Computed values

Formula  Symmetry  Case  Theory  Remark  Result  experiment
Ni3Fe  R-3m, No. 166  biaxial ε_∥ = -1%, (0001) plane  DFT-PBE  -  magnetic moment 1.1 μB/atom  unstrained Fe0.25Ni0.75 (Pm-3m): saturation moment per atom 1.22 μB (single crystal, 300 K, atomically ordered, volume magnetization)
VTaSe4  P-6m2, No. 187  spins antiparallel between neighbouring (10-10) planes  DFT-PBE  doubtful  DOS within ~0.4 eV of E_F 0.690 states/eV per atom  -